{"compound": "InBSb2", "space_group": "P-4m2", "method": "vdW-DF-cx", "volume per atom [A^3/atom]": 26.1}
{"compound": "Y2TaNbO8", "space_group": "C2", "method": "PET-OMAD-S (machine-learned potential)", "bulk elastic modulus [GPa]": 155}
{"compound": "Cs2HgClBr3", "space_group": "Immm", "method": "DFT (LDA)", "E_form [eV per atom]": -1.61}
{"compound": "Ti3Ir2Ga3", "space_group": "P-62m", "system": "at the lattice parameters of Ti3Co2Ga3", "method": "DFT (r2SCAN)", "average DOS within approximately ±0.2 eV of the Fermi level [states/eV per atom]": 0.301}
{"compound": "Pt3IrSi2", "space_group": "P-4m2", "method": "DFT (r2SCAN)", "lowest Γ-point phonon frequency excluding acoustic modes (imaginary reported as negative) [cm⁻¹]": 95.44}
{"compound": "CsKPbF6", "space_group": "P3m1", "method": "vdW-DF-C09", "volume per atom [A^3/atom]": 16.9}
{"compound": "In2Ti2O7", "space_group": "C2/m", "system": "-3% biaxial strain in (001), no Poisson relaxation", "method": "hybrid DFT (HSE06)", "calculated E_g^dir [eV]": 5.088, "energy relative to the unstrained structure [meV per atom]": 28.54, "mean in-plane normal stress in the tension-positive convention [GPa]": -11.81}
{"compound": "Ti3VC2Ga2", "space_group": "P3m1", "method": "MS1", "average DOS within approximately ±0.2 eV of the Fermi level [states/eV per atom]": 0.411}